Simulation summary

Formula; Symmetry; Case; Theory; Remark; Surface energy γ [J m-2]
GeSi2N4; P21/m; (010)-oriented surface, 7.4 Å thick; PET-OMAD-S (machine-learned potential); -; 2.5
hafnium germanate (HfGeO4); I-4m2; (100)-oriented surface, 7.7 Å thick; PBE; doubtful: it includes the strain energy of another functional's geometry; 0.9
PtK3O2; P42/mnm; (100)-oriented surface, 9.4 Å thick; SevenNet-0 (machine-learned potential); -; 0.3
lithium calcium germanate (Li2CaGeO4); I-42m; (100)-oriented surface, 5.1 Å thick; PBEsol; -; 1.0